First-principles data

r2SCAN+rVV10 predicts that Pb5Bi2O4F8 (Imm2) has a ΔE_f of -2.05 eV/atom.

DFT (r2SCAN) gives MoAu2 (P6/mmm) a ΔE_f of 0.32 eV/atom.

r2SCAN+U gives Li2Ni2MoO5 (P-1) a ΔE_f of -1.77 eV/atom.

r2SCAN+rVV10 gives KLiSe (P63/mmc) a ΔE_f of -1.36 eV/atom.